Simulation summary

## Rh [Fm-3m], solute Mn on the (111) surface, unreconstructed, with the B step (close-packed, with a triangular microfacet), on the vicinal (332) surface with terraces 12.3 Å wide, one Mn per 8.0 Å of step, relative to Mn in place of a top-layer Rh atom in the terrace's middle
PBEsol results
remark: not checked against measurements
E_site (solute replacing Rh at the step edge): -0.19 eV
E_site (solute replacing top-layer Rh at the step foot): 0.05 eV
site energy E_site as an adatom attached to the step edge (bulk reference for the extra host Rh atom): 0.16 eV
relative energy of the adatom-on-terrace configuration (additional Rh atom taken at the bulk energy per atom): 0.94 eV

## Cu (copper) [Fm-3m], Co solute atom at the (111) surface, unreconstructed vicinal (332) surface, close-packed B-type steps (triangular microfacet), terrace width 11.7 Å, one Co per 7.6 Å of step length, relative to Co substituting for a surface Cu atom at the terrace center
RPBE on rescaled PBEsol geometries results
remark: not checked against measurements
E_site (solute replacing Cu at the step edge): 0.17 eV
E_site (solute replacing top-layer Cu at the step foot): -0.13 eV
site energy E_site as an adatom attached to the step edge (bulk reference for the extra host Cu atom): 0.63 eV